With r2SCAN-D4//ωB97X-D3(BJ), we obtain for the gas-phase oxidative addition Rh(C2H4)Cp + CH3OH → RhH(C2H4)(CH3O)Cp (remark: the same calculation in ωB97M-V missed its lab check on activation energies) an activation enthalpy at 298 K (from separated reactants, singlet path) of -13.4 kJ/mol.
With RPBE at r2SCAN's lattice, we obtain for C$_{Si}$–C$_{O}$ in low quartz (silica) (charge +1, C1 symmetry, local vibrational mode: the highest of 3) (remark: its lab check passed, but had no case like this) a harmonic wavenumber of 1447 cm-1.
With PBEsol on r2SCAN+rVV10 geometries, we obtain for a polar o-phase (Pca21) HfO$_2$ (001) film with 7 layers of metal ions and vacuum on both sides (polar along c, both faces bare and identified by their as-cleaved polarity) (remark: not checked against measurements; the film left that phase as it relaxed, and what it became depends on the search) an excess energy per surface area (mean of both faces, relative to the crystal) of 1.593 J/m², an energy relative to the bulk monoclinic (P21/c) phase of 432.1 meV per cation and a vacuum level at the polarization's positive face minus that at its negative face of -0.05 eV.
Calculations on cleavage along a (111) plane doped with Y at Cu sites in cubic Cu (copper) (space group Fm-3m, No. 225) (Y coverage 4.52 atoms nm⁻² or 1 per 4 primitive 1×1 cells, no net cell charge, cleavage through a 2.06 Å interlayer gap) with r2SCAN+rVV10 on r2SCAN geometries (remark: the same calculation in r2SCAN missed its lab check) yield a change in the relaxed work of separation per Y atom (its segregation energy from the crystal to the new surface, negative if it embrittles) of -2.29 eV and a relative change in the relaxed work of separation (from the pure crystal's) of -44.5 %.
With r2SCAN+rVV10, we obtain for rutile-phase TiO$_2$ containing 1 La and 1 V in place of Ti atoms per 8 formula units (lowest-energy configuration found, relaxed to zero stress, space group P1, parent rutile axes with a ≤ b) (remark: not checked against measurements; the rutile cell is partly reconstructed) a lattice constant a of 4.824 Å, a lattice constant b of 4.840 Å, a lattice constant c of 3.098 Å, a volume per formula unit of 35.81 Å³ and a largest deviation of a cell angle from 90° of 8.1 degrees.
Calculations on a Ga atom (bonded to 5 O; 3.49 Å from the defect) at an O vacancy holding one H (charge -1; as H on metal; the missing O was bonded to 3 In; nearest metals In at 1.9 Å, In at 1.9 Å, In at 2.0 Å, Zn at 2.9 Å and Ga at 3.5 Å) in InGaZnO$_4$ quenched into the amorphous state at 3 K ps⁻¹ with DFT-r2SCAN (remark: not checked against measurements; a learned potential made the glass; metals trap two of the electrons, and in HSE06 such forms are almost never as stable as charge +1; includes a lasting rearrangement of the glass; without the cell's charged background, about 0.2 eV higher per unit of positive charge; with the core hole its sign may differ) yield an initial-state Ga 1s binding-energy shift (relative to its element's mean in the defect-free film) of 0.15 eV and an initial-state Ga 1s binding-energy shift (relative to the same atom without the defect) of -0.08 eV.
With optB88-vdW//rev-vdW-DF2, we obtain for the reaction CO2* → CO* + O* on Mo(110) precovered with 5.3 C per nm² (1.12 nm² cell) (remark: the same calculation in rev-vdW-DF2 missed its lab check on clean surfaces' barriers; the layer has a lower arrangement that the search missed; the surface itself rearranges; any barrier to entering the layer is left out) an energy of the transition state relative to the gas-phase reactant of -1.76 eV.
Calculations on an O atom (neighbours Ga at 1.83 Å (which has 4 O), Zn at 1.94 Å (4 O), In at 2.10 Å (5 O); 3.05 Å from the defect) at an O vacancy (charge +2; the missing O was bonded to 1 In, 2 Ga and 1 Zn; nearest metals Ga at 2.1 Å, Ga at 2.2 Å, In at 2.7 Å, Ga at 3.0 Å and Zn at 3.1 Å) in a-In–Ga–Zn–O with cation ratio In:Ga:Zn = 2:1:1 (1 eV broadening, energies calibrated against the measured ZnO peak) with r2SCAN with a full core hole (remark: not checked against measurements; a learned potential made the glass; includes a lasting rearrangement of the glass) yield a peak cross-section of the O K-edge absorption (1st of 4 peaks) of 0.95 Mb, a peak cross-section of the O K-edge absorption (2nd of 4 peaks) of 0.82 Mb, a peak cross-section of the O K-edge absorption (3rd of 4 peaks) of 0.87 Mb and a peak cross-section of the O K-edge absorption (4th of 4 peaks) of 0.39 Mb.
Calculations on Te on Si's site at the coherent twin boundary on (111) in Si (space group Fd-3m) (charge 0) with PBEsol on rescaled r2SCAN geometries (VASP) (remark: not checked against measurements) yield a segregation energy (on the site nearest the fault plane, negative if bound) of 0.004 eV and a segregation energy (on the lowest site near the fault, negative if bound) of -0.108 eV.
Calculations on C$_{Ge}$ in alpha-quartz germanium dioxide (space group P3$_1$21, No. 152) (chemical potentials referenced to the elemental phases) with rev-vdW-DF2 with HSE06 band edges (remark: not checked against measurements) yield a formation energy with Fermi level in mid gap of 2.56 eV and a most stable charge with Fermi level in mid gap of 0.00 e.
Calculations on orthorhombic Pd$_5$Al$_3$ (space group Pbam, No. 55) (crystal structure from r2SCAN, cell edges c, a, b in order of increasing length) with HSE06 + Boltzmann transport with a constant mean free path (remark: the same calculation in r2SCAN missed its lab check; a component's sign depends on the scattering that is assumed) yield an ordinary weak-field Hall coefficient at 295 K (negative if electron-like) (field along a) of -2.57 ×10⁻¹⁰ m³/C, an ordinary weak-field Hall coefficient at 295 K (negative if electron-like) (field along b) of -4.96 ×10⁻¹⁰ m³/C, an ordinary weak-field Hall coefficient at 295 K (negative if electron-like) (field along c) of -4.38 ×10⁻¹⁰ m³/C and an ordinary weak-field Hall coefficient at 295 K (negative if electron-like) (averaged over directions) of -3.97 ×10⁻¹⁰ m³/C.
Calculations on interstitial hydrogen near the Si(001)/SiO$_2$ interface (model 3) (Δz = 8.3 Å into Si from interface 1, 2 Si bonded in the +1 state, 1 Si in the -1 state) with HISS (remark: one site in one model; the same calculation in HSE06 missed its lab check) yield an effective correlation energy U (charge 0) of -0.18 eV.
Calculations on the reaction AcOH → OAc* + H* (by O-H scission; AcOH = acetic acid) on OH-terminated amorphous Al$_2$O$_3$ (7.2 OH nm⁻²) (1.11 nm² supercell) with rev-vdW-DF2//r2SCAN+rVV10 (remark: not checked against measurements; one patch of a glass that a learned potential made; the slab has a lower form) yield a reaction energy (from the separated reactants to the adsorbed products, with the surface annealed) of -1.32 eV.
With DFT-r2SCAN, we obtain for tetragonal Hf$_{0.5}$Zr$_{0.5}$O$_2$ in P42/nmc with V at 12.5% of the cation sites and cation vacancies at 3.12% of the cation sites for charge neutrality (zero stress, one Zr$_{14}$Hf$_{13}$V$_4$O$_{64}$ special quasirandom structure (SQS)) (remark: not checked against measurements; the tetragonal cell is distorted, and is tetragonal only on average) a mean optical permittivity of 5.05.
With r2SCAN-D4//ωB97X-D3(BJ), we obtain for the gas-phase dissociative electron attachment e⁻ + SiMeF → SiMe + F⁻ (remark: not checked against measurements) a thermochemical threshold energy at 0 K of 2.92 eV.
Calculations on one impact of a neutral 25 eV H atom on bare W(110) slab (impact along the surface normal, target point offset 0.1 Å from the highest W, initial lateral distances 0.10 Å to top W and 1.48 Å to subsurface W (2.1 Å deep), substrate temperature 0 K, at the time of maximum force on the incident particle) with RPBE on r2SCAN geometries (remark: not checked against measurements; one trajectory, not a mean; leaves out the loss to the electrons, which may be larger) yield a potential energy (relative to the slab at rest and the projectile far away) of 25.10 eV.